When a neutral Pb atom on Si's site in biaxially strained (+3.0%) clean Si(001)-(2×1) (2.51 nm² supercell) is calculated with r2SCAN+rVV10 (remark: this method missed its lab check), the segregation energy from the ninth atomic layer to the top atomic layer (negative if favourable) is -1.54 eV, the segregation energy from the ninth atomic layer to the second atomic layer (negative if favourable) is -0.42 eV, the segregation energy from the ninth atomic layer to the third atomic layer (between the dimer rows) (negative if favourable) is -0.47 eV, the segregation energy from the ninth atomic layer to the third atomic layer (under a dimer row) (negative if favourable) is -0.14 eV, the segregation energy from the ninth atomic layer to the fourth atomic layer (between the dimer rows) (negative if favourable) is -0.34 eV and the segregation energy from the ninth atomic layer to the fourth atomic layer (under a dimer row) (negative if favourable) is 0.13 eV. We ran rev-vdW-DF2//r2SCAN+rVV10 on a neutral Sn atom on C's site in H-covered diamond(001)-2×1 (1.01 nm² cell) (remark: r2SCAN+rVV10 missed its lab check; includes a rearrangement of the surface) and found that its segregation energy from the ninth atomic layer to the top atomic layer (negative if favourable) is -9.61 eV, its segregation energy from the ninth atomic layer to the second atomic layer (negative if favourable) is -6.48 eV, its segregation energy from the ninth atomic layer to the third atomic layer (between the dimer rows) (negative if favourable) is -3.70 eV, its segregation energy from the ninth atomic layer to the third atomic layer (under a dimer row) (negative if favourable) is -0.66 eV, its segregation energy from the ninth atomic layer to the fourth atomic layer (between the dimer rows) (negative if favourable) is -2.22 eV and its segregation energy from the ninth atomic layer to the fourth atomic layer (under a dimer row) (negative if favourable) is 1.27 eV. When a neutral S atom on Si's site in H-covered Si(001)-2×1, strained by +1.5% in its plane (2.44 nm² cell) is calculated with r2SCAN+rVV10 (remark: this method missed its lab check; includes a rearrangement of the surface; may include the trapping of the dopant's carrier), the segregation energy from the ninth atomic layer to the top atomic layer (negative if favourable) is -0.45 eV, the segregation energy from the ninth atomic layer to the second atomic layer (negative if favourable) is -0.33 eV, the segregation energy from the ninth atomic layer to the third atomic layer (between the dimer rows) (negative if favourable) is 0.17 eV and the segregation energy from the ninth atomic layer to the third atomic layer (under a dimer row) (negative if favourable) is -0.29 eV.